Calculated properties

Compound; System; Method; Remark; Screening function (0.25 Å apart); Screening function (0.3 Å apart); Screening function (0.35 Å apart); Screening function (0.4 Å apart); Screening function (0.45 Å apart); Screening function (0.5 Å apart)
isolated system of one neutral boron atom and one neutral nitrogen atom; pair potential normalized to the Coulomb repulsion of the bare nuclei, lowest electronic state obtained; scalar-relativistic r2SCAN; not checked against measurements; 0.280; 0.224; 0.182; 0.152; 0.128; 0.110